DFT results

- Bi₂S₃, freestanding sheet, uniaxial Δa/a0 = +6% at fixed transverse dimensions, with a the shortest lattice vector: GGA-PBE average electron effective mass 0.15 m_e
- ordered Zr₀.₅Hf₀.₅O₂ (Pmmn): r²SCAN average electron effective mass 1.00 m_e